Compound  Symmetry  System  Method  Remark  Result
Pt₂Ni₁₂Ge₇  P6̄  In dopant on a Ge site (In_Ge) (site 1 of 3), substituted fraction x = 1/14  DFT (LDA)  -  density of electronic states g(E) within roughly 0.4 eV on either side of the Fermi level 0.520 states/eV per atom
Gd2S3  Pnma  As substituting for S (site 3 of 3), 1 in 24  DFT-r2SCAN  doubtful: it includes the strain energy of another functional's geometry  substitution energy E_sub 2.86 eV
(100)-oriented AgInBi surface  Immm  slab thickness = 8.3 Å  DFT-r2SCAN  -  WF 4.13 eV
ordered AgSnSi₀.₅Ge₀.₅Se₄  C2  -  MACE-MPA-0 (machine-learned potential)  -  atomic volume 29.4 A^3/atom
(112̄0)-oriented TiSi₂C₃ surface  P3m1  slab thickness = 6.3 Å  DFT-r2SCAN  -  E_vac − E_CBM 3.79 eV
ZrNi₄P₂  P4₂/mnm  -  AM05  -  density of electronic states g(E) within roughly 0.4 eV on either side of the Fermi level 0.709 states/eV per atom
(100)-oriented MgLa₂Co₂ surface  P4/mbm  slab thickness = 10.9 Å  DFT-HSE06  -  density of electronic states g(E) within roughly 0.2 eV on either side of the Fermi level 0.528 states/eV per atom
Ni₃ZnAl₂  P4/mmm  -  DFT-PBEsol  -  minimum optical phonon frequency ω_min at the Γ point (imaginary modes negative) 141.1 cm-1
zirconium(IV) pyrophosphate  Pnnm  As dopant on a P site (As_P), substituted fraction x = 1/8  DFT-r2SCAN  doubtful: two programs disagree under PBEsol  substitution energy E_sub 4.00 eV
Ag7Al3  Pmm2  -  EAM (force field)  without LO-TO splitting  maximum zone-center phonon frequency (no LO-TO splitting) 260 cm-1
(100)-oriented PdAg₃ surface  Pmmn  slab thickness = 9.3 Å  DFT-r2SCAN  -  average distance from each atom to its closest neighbor 2.820 Å; geometric slab thickness excluding atomic radii 7.048 Å; min. internuclear distance 2.799 Å
(100)-oriented La₂Zn₂In surface  P4/mbm  slab thickness = 14.4 Å  N12  -  WF 2.44 eV
(100)-oriented CaPd₂GeSi surface  I4mm  slab thickness = 8.4 Å  r2SCAN+SOC  -  γ_surf 1.18 J m-2
ordered In₀.₅Ga₀.₅P₀.₇₅As₀.₂₅  Amm2  Ti dopant on an In site (Ti_In), substituted fraction x = 1/8  DFT-PBEsol  -  calculated largest Eg near the Fermi energy 0.705 eV; calculated energy gap between occupied and unoccupied states 0.000 eV
Ba₂Al₃  P1̄  Sn dopant on an Al site (Sn_Al) (site 1 of 2), substituted fraction x = 1/18  DFT-PBEsol  -  density of electronic states g(E) within roughly 0.4 eV on either side of the Fermi level 0.620 states/eV per atom
Ba₃W₂O₉  R3̄c  Ga dopant on a W site (Ga_W), substituted fraction x = 1/4  AM05  -  calculated largest Eg near the Fermi energy 2.895 eV; calculated energy gap between occupied and unoccupied states 0.361 eV
Li3RhH4  Cmcm  neutral H vacancy (site 2 of 2), 48-atom cell, from the pure elements  DFT-r2SCAN  -  formation enthalpy 1.49 eV
LaRhGe  C2/m  -  TM  doubtful: it includes the strain energy of another functional's geometry  ΔEf -0.86 eV/atom
MgZrSb  -  (100)-oriented film, ca. 11 Å thick, in the ordered crystal's own setting, outermost Mg sites occupied by Zn  DFT-HSE06  -  density of electronic states g(E) within roughly 0.2 eV on either side of the Fermi level 0.270 states/eV per atom
Ni₃InSnSe₂  R3̄m  neutral Sn vacancy (V_Sn), 28-atom host supercell, chemical potentials taken from the elemental phases  AM05  doubtful: it includes the strain energy of another functional's geometry  formation enthalpy 1.61 eV
(110)-oriented cerium disilicide surface  I4₁/amd  slab thickness = 8.6 Å  DFT-r2SCAN  -  WF 3.66 eV
Cs₂NaAsBr₆  Fm3̄m  neutral interstitial Na (Naᵢ), 30-atom host supercell, chemical potentials taken from the elemental phases  PET-OMat-S (machine-learned potential)  -  formation enthalpy -0.85 eV
Nb₂PtGa₃  P6₃/mmc  -  DFT-PBEsol  -  density of electronic states g(E) within roughly 0.4 eV on either side of the Fermi level 0.374 states/eV per atom
(110)-oriented trivanadium tetrasulfide surface  C2/m  slab thickness = 9.2 Å  DFT-PBEsol  not the ground state  WF 4.89 eV
La₃Si₂N₃O₄  I4̄m2  neutral Cu at an interstitial site (Cuᵢ), 60-atom host supercell, chemical potentials taken from the elemental phases  vdW-DF-cx  doubtful: it includes the strain energy of another functional's geometry  formation enthalpy 5.23 eV
PbMn₂Br₆  C2/m  ultrathin sheet, 2-layer-thick film  HSE06+D3(BJ)  doubtful  harmonic average of the effective mass of holes over crystal directions 2.528 m₀
Y3AgZn2  P4/mmm  (101) surface, 10.1 Å film  DFT-HSE06  -  density of electronic states g(E) within roughly 0.2 eV on either side of the Fermi level 0.717 states/eV per atom
SrMg₅In₆  Cmmm  -  vdW-DF3-opt2  -  calculated band-gap energy 0.00 eV
ordered In₀.₂₅Ga₀.₇₅Se₀.₈₇₅S₀.₁₂₅  Cm  ultrathin sheet, 2-layer-thick film  HSE06+D3  -  cleaving energy 0.19 J m-2
ZnTa2N4  Fd-3m  -  DFT-r2SCAN  -  atomic volume 11.8 A^3/atom
Ga5Al2As3Sb4  Imm2  Sn substituting for Ga (next to 3 As and 1 Sb), 1 in 10  DFT-r2SCAN  -  a 4.287 Å; lattice parameter b 29.57 Å; cell length c 5.954 Å; average distance from the impurity site to the 4 nearest atoms 2.729 Å; relative variation of the volume per atom 2.593 %
(100)-oriented Zr₂Ag₃ surface  P4/nmm  slab thickness = 5.2 Å  DFT-r2SCAN  -  average distance from each atom to its closest neighbor 2.855 Å; geometric slab thickness excluding atomic radii 3.558 Å; min. internuclear distance 2.758 Å